First-principles data

Compound  Space group  System  Functional  Result
rhombohedral CdHgSeTe  R3m, No. 160  +1% axial strain along [0001] at fixed cross-section  Stillinger-Weber (force field)  strain-induced change in total energy 0.752 meV atom⁻¹; longitudinal stress in uniaxial tension (+) or compression (−) 0.772 GPa
orthorhombic B4N3P  Pmm2, No. 25  ε_[010] = +1.2%, uniaxial  GGA-PBEsol  largest N–ligand distance in the first coordination shell 1.665 Å; mean transverse normal strain -0.192 %